First-principles data

CoNi4Pt3 [P4/mmm]
functional: DFT (r2SCAN)
local magnetic moment on Co: 2.09 μB

La4NiGa [C2/c]
functional: DFT (r2SCAN)
unscreened plasma frequency: 2.31 eV
rms electron group velocity at E_F: 2.72 ×10⁵ m/s
ρ_0λ product: 26.6 ×10⁻¹⁶ Ω m²
lowest free-carrier plasma energy: 2.09 eV
maximum plasma energy ħω_p: 2.58 eV
resistivity × MFP along the best axis: 21.4 ×10⁻¹⁶ Ω m²